Computed values

- a-HfO<sub>2</sub> (6.7 OH/nm²), reaction O-H* + ZrCp(NMe2)3 → O-Zr(C5H5)(NMe2)2* + HNMe2 (ZrCp(NMe2)3 = (cyclopentadienyl)tris(dimethylamido)zirconium) at a full inhibitor layer of (dimethylamino)trimethylsilane (bound by SiMe3(NMe2) + H* → SiC3H9* + C2H7N; 2.5 per nm²), slab cell with a surface area of 1.19 nm²: ωB97M-V//r²SCAN+rVV10 (remark: not checked against measurements; a surface atom is drawn up, over an unknown barrier; one patch of a glass that a learned potential made; other bonds change too) E(separated products) − E(separated reactants) 0.18 eV
- bare TiN(100), reaction MoCl5 → MoCl4* + Cl* at a full inhibitor layer of phenol (bound by phenol → C6H5O* + ½ H2; 5.6 per nm²), less one molecule per cell,, 1.78 nm² cell: optB88-vdW//r²SCAN+rVV10 (remark: not checked against measurements) ΔE<sub>r</sub> for forming the adsorbed products from the non-interacting reactants -2.82 eV
- bare W(110) slab, reaction MoO2Cl2 → MoOCl2* + O* at a full inhibitor layer of butanethiol (bound by BuSH → C4H9S* + ½ H2; 6.1 per nm²), slab cell with a surface area of 1.48 nm²: rev-vdW-DF2//r²SCAN+rVV10 (remark: not checked against measurements; the inhibitors move aside, over an unknown barrier) ΔE<sub>r</sub> for forming the adsorbed products from the non-interacting reactants -2.66 eV
- bare Co(0001) slab, reaction Ru(acac)3 → Ru(acac)2* + acac* (Ru(acac)3 = tris(acetylacetonato)ruthenium), slab cell with a surface area of 1.47 nm²: rev-vdW-DF2//r²SCAN+rVV10 (remark: not checked against measurements) ΔE<sub>r</sub> for forming the adsorbed products from the non-interacting reactants, with the surface annealed -2.81 eV
- bare Mo(110) slab, reaction C7H15F3NSi* → CH2* + C6H13F3NSi* at a full inhibitor layer of (dimethylamino)dimethyl(3,3,3-trifluoropropyl)silane (bound by SiMe2(C2H4CF3)(NMe2) → SiC7H15NF3* + ½ H2; 2.0 per nm²), slab cell with a surface area of 1.54 nm²: r²SCAN+rVV10 (remark: this method missed its lab check on layers' densities and losses; the products may lie far above their lowest places; the reference surface relaxed to a lower form) energy of reaction to the adsorbed products -0.35 eV
- hydroxylated wurtzite ZnO(0001) (5.6 bridging OH/nm²), reaction MoO2Cl2 → MoO2Cl* + Cl* at a full inhibitor layer of aniline (bound by aniline + OH* → C6H6N* + H2O; 4.9 per nm²), slab cell with a surface area of 1.44 nm²: r²SCAN+rVV10 (remark: not checked against measurements; a surface atom is drawn up, over an unknown barrier; the polar slab has an unscreened field) ΔE<sub>r</sub> for forming the adsorbed products from the non-interacting reactants 0.33 eV
- disordered RuO2 layer on Ru(0001), with 3.8 OH per nm² (a model of ruthenium's native oxide), reaction O-H* + AlMe3 → O-AlMe2* + CH4 (AlMe3 = trimethylaluminium), 1.57 nm² cell: RPBE//r²SCAN+rVV10 (remark: not checked against measurements; its electronic state is in doubt; one patch of a glass that a learned potential made; the reference surface relaxed to a lower form) ΔE<sub>r</sub> for forming the adsorbed products from the non-interacting reactants -1.19 eV, E(separated products) − E(separated reactants) -1.03 eV, reaction energy from the separated reactants to the separated products, with the surface annealed -1.14 eV, energy cost of desorbing the volatile by-product 0.16 eV
- amorphous MoO3 with 4.1 OH per nm² (a model of molybdenum's native oxide), reaction C4H10O3P* + H2O → BuPO3H2 + OH* at a full inhibitor layer of butylphosphonic acid (bound by BuPO3H2 + OH* → PC4H10O3* + H2O; 3.4 per nm²), 1.46 nm² cell: rev-vdW-DF2//r²SCAN+rVV10 (remark: r2SCAN+rVV10 missed its lab check on layers' densities and losses; one patch of a glass that a learned potential made) E(separated products) − E(separated reactants) 0.98 eV